ReMoSe4, 2D sheet by SCAN -> WF 4.48 eV
SnMoS4, 2D sheet, lattice parameters set to ZrSnS4 values by r2SCAN meta-GGA -> WF 5.91 eV
TiSnSe4, sheet, +1.2% biaxial strain in its plane by DFT (PBEsol) -> WF 5.92 eV
Hf3TaSe8, sheet by r2SCAN meta-GGA -> WF 4.97 eV
SnMo3Te8, 2D sheet, ε_biax = +2.4% in plane by PBE+D3(BJ) (remark: doubtful) -> WF 4.56 eV
ReWSSe3, 2D sheet, ε_biax = +1.5% in plane by WC (remark: doubtful) -> WF 4.38 eV
GaSb, 2D sheet by r2SCAN meta-GGA -> WF 4.52 eV
ordered Zr0.5Ti0.5SSe, 2D sheet, uniaxial strain of +1% in the sheet plane, transverse to the shortest primitive vector by DFT (PBEsol) -> WF 5.50 eV
VMoSeTe3, sheet by DFT (PBEsol) (remark: doubtful) -> WF 5.09 eV
AlGaMnSe4, 2D sheet by DFT (PBE) (remark: doubtful) -> WF 3.75 eV
GaInSTe2, 2D sheet by DFT (PBE) (remark: doubtful) -> WF 4.86 eV
NbSe2, 2D sheet by DFT (PBE) -> WF 5.54 eV
Ti2Sn2S7Se, sheet, +3.2% uniaxial strain along a shortest lattice vector by DFT (PBEsol) -> WF 6.11 eV
Nb2SSe3, sheet, on the lattice of Mo2SSe3 by DFT (PBE) (remark: doubtful) -> WF 5.51 eV
NbCrTe4, 2D sheet, ε_biax = +2% in plane by DFT (PBE) -> WF 4.77 eV
SnVSe4, 2D sheet, uniaxial strain of -0.5% in the sheet plane, transverse to the shortest primitive vector by DFT (PBEsol) -> WF 5.41 eV